First-principles data

[r2SCAN meta-GGA] RbV4O10 (space group C2/m): calculated electronic band gap = 0.00 eV
[HSE06 hybrid DFT] GeSb4Se4 (space group P-3m1) (remark: without spin-orbit coupling): calculated electronic band gap = 0.00 eV